| formula | symmetry | case | functional | remark | result |
|---|---|---|---|---|---|
| Pd2 Si1 | P-62m, #189 | Si-rich by 0.2 at.% | PBEsol + transition-state theory with r²SCAN vibrations | the same calculation in r2SCAN missed its lab check on diffusion in compounds; the vibrations may not be converged with the k-points; a lower path may exist; the crystal distorts easily, so it may depend on the cell; may be far off, as the crystal is nearly unstable | log10 of the net-transport (not tracer) diffusivity of Si in cm²/s at 100 °C (in the basal plane) -36.0; log10 of the net-transport (not tracer) diffusivity of Si in cm²/s at 300 °C (in the basal plane) -23.9; log10 of the net-transport (not tracer) diffusivity of Si in cm²/s at 400 °C (in the basal plane) -20.6 |
| Co1 Si2 | Fm-3m, #225 | Si-rich by 0.2 at.% | r²SCAN + transition-state theory with r²SCAN vibrations | this method missed its lab check on diffusion in compounds; the vibrations may not be converged with the k-points; a lower path may exist | log10 of the net-transport (not tracer) diffusivity of Si in cm²/s at 100 °C -41.7; log10 of the net-transport (not tracer) diffusivity of Si in cm²/s at 300 °C -28.6; log10 of the net-transport (not tracer) diffusivity of Si in cm²/s at 400 °C -25.0; prefactor of the net-transport (not tracer) diffusivity of Si 4e-05 cm²/s |